DFT results

Sc4RhAg3 intermetallic [No. 123] / r²SCAN / bare conduction-electron plasma energy Ep: 5.38 eV / first (lowest) plasmon energy: 11.42 eV / quasi-static Q_LSPR (−ε1/ε2) at 633 nm: 0.36 / αs (opaque sample): 41 % / luminous transmittance T_lum for a 10 nm thin film: 52 % / spectral width of the hyperbolic regime: 0.00 eV